Simulation summary

Compound; Case; Theory; Integrated spin magnetization in the atom's Voronoi volume [electrons]
monoclinic ZrO2; Sc_Zr–V_O complex, charge 0, spin 1/2, on the O site with 3 Zr at a mean 2.09 Å, about C1 symmetry, nucleus: O with 4 Zr at 2.11 to 2.28 Å, 4.97 Å from the atom with the most spin; r2SCAN on HSE06 geometries; 0.009